Computed values

Task: estimate the DFT-r2SCAN result for monoclinic Sc3La2Ge4 (space group P2_1/c).
Answer: average Bader charge of La 1.38 e, average Bader charge of Sc 1.49 e and average Bader charge of Ge -1.81 e

Task: estimate the DFT-r2SCAN result for monoclinic K2ZnZr2F12·6H2O (space group P2_1/c).
Answer: E_hull 0.0 meV/atom, E_coh 4.31 eV per atom and ρ_calc 2.84 g/cm3

Task: estimate the r²SCAN shifted to the HSE06 gap result for orthorhombic PuLiKS3 (space group Cmcm).
Answer: refractive index n (λ → ∞) 2.36, optical permittivity ε_opt 5.57, refractive index at a wavelength of 589 nm 3.06, long-wavelength birefringence 0.446, optical birefringence at 589 nm 1.237 and energy at which direct absorption first reaches 1 per micrometre 2.15 eV

Q: What does r²SCAN+U give for Na2MoF6 (space group P42/mnm)?
A: The magnetic moment at the Mo site is 1.11 μB.